First-principles data

| compound | system | theory | remark | ⁹¹Zr dipolar hyperfine term T (A∥ = a_iso + 2T) [MHz] |
|---|---|---|---|---|
| monoclinic zirconia | substitutional Hf on the Zr site next to substitutional La on the Zr site, charge 0, spin 1/2, about C1 symmetry, nucleus: Zr with 7 O at 2.04 to 2.25 Å, 3.19 Å from the atom with the most spin | DD-PBE0 on HSE06 geometries | a lower, rearranged state exists; the isotropic part lacks core polarization | 0.14 |